Calculated properties

Task: estimate the DFT-PBEsol result for Mn3AlC (space group Pm-3m, cubic) (FM state).
Answer: ΔHf -0.25 eV atom⁻¹

Task: estimate the DFT (LDA) result for ordered NiSi0.25Ge0.75 (space group Pm, monoclinic).
Answer: ΔHf -0.44 eV atom⁻¹